First-principles data

Crystal & Symmetry & Theory & Remark & Result \\
\hline
FeNi$_5$Pt$_6$ & Immm & r2SCAN & - & formation energy -0.19 eV per atom \\
Ba$_2$PtZn$_6$ & P$\bar{3}$m1 & r2SCAN & - & ρ 7.02 g cm⁻³ \\
Zr$_2$Pd$_2$Ag & P4/mbm & r2SCAN & - & occupation n_4d per Zr atom 3.0; centroid of the occupied Zr 4d PDOS (E$_F$ = 0) -2.41 eV; occupation n_4d per Pd atom 9.2; centroid of the occupied Pd 4d PDOS (E$_F$ = 0) -4.01 eV; occupation n_4d per Ag atom 9.8; centroid of the occupied Ag 4d PDOS (E$_F$ = 0) -4.79 eV \\
SrAg$_2$In$_2$ & I4/mmm & r2SCAN & - & interband imaginary permittivity ε″ at 0.5 eV 37; interband imaginary permittivity ε″ at 0.75 eV 24; interband imaginary permittivity ε″ at 1 eV 34; interband imaginary permittivity ε″ at 1.25 eV 33; interband imaginary permittivity ε″ at 1.5 eV 22; interband imaginary permittivity ε″ at 2 eV 8.0 \\
Pd$_9$Au$_2$Sb & P4/mmm & r2SCAN & - & Pd-4d N(E$_F$) per eV per Pd atom 0.85; Au-5d N(E$_F$) per eV per Au atom 0.16; Sb-5s N(E$_F$) per eV per Sb atom 0.14; Sb-5p N(E$_F$) per eV per Sb atom 0.27 \\
K$_3$PuCl$_6$ & R$\bar{3}$ & r2SCAN+rVV10 & - & volume magnetization μ$_{0M}$ 0.17 T \\
TlAuCl$_5$ & P$\bar{1}$ & r2SCAN+rVV10 & - & mean energy of the filled chlorine 3p states measured from the valence band edge -1.95 eV \\
C$_{12}$H$_8$CdN$_2$O$_3$S$_2$ & P$\bar{1}$ & HSE06 & - & calculated minimum direct energy gap 3.50 eV; calculated SOC-corrected band gap 3.35 eV \\
MgTaCo$_2$ & P4/mmm & r2SCAN & - & calculated SOC-corrected band gap 0.00 eV \\
Y4Ga2S & C2/m & r2SCAN & metallic, and in good metals electrons carry most of the heat & B/G 1.61; longitudinal sound velocity v$_L$ 4.97 km/s; S-wave velocity V$_S$ 2.90 km/s; average elastic wave velocity v$_m$ 3.21 km/s; Θ$_D$ 329 K; minimum lattice thermal conductivity κ$_{min}$ 0.71 W/(m K) \\
Tl$_5$Np$_2$Cl$_{12}$ & P1 & r2SCAN+U & - & hull distance 113 meV per atom; ρ 4.71 g cm⁻³ \\
Fe$_3$SnGe & R$\bar{3}$m & r2SCAN & - & volume dependence of the magnetic moment, ∂ln m/∂ln V 1.06; bulk modulus (K) 99.4 GPa \\